With TASK on r2SCAN geometries, we obtain for SiGe (F-43m) with S on 6.25% of the Ge sites (1.5×10²¹ cm⁻³) (ordered alloy, periodic array of neutral dopants, at the undoped r2SCAN lattice, no spin-orbit coupling) (remark: not checked against measurements; its carriers are neither clearly free nor bound) a calculated doped-supercell band gap (filled to empty bands, sampled k-points) of 0.063 eV.